With PBEsol + Landauer transport, we obtain for N at the Σ7(321)[-111] symmetric tilt GB in bcc Mo (interstitial solute, 5.38×10¹⁴ atoms/cm²) (remark: the same calculation in r2SCAN missed its lab check on pure metals' clean boundaries; the solute changed the boundary's structure; may not be converged) an added area-specific resistance vs. the undoped boundary of 0.3 fΩ m², an area-normalized resistance of 1.04 fΩ m², a ⟨R⟩, average electron reflection probability of 56.2 % and a Landauer conductance per unit cross-sectional area of 0.5404 ×10¹⁵ S/m².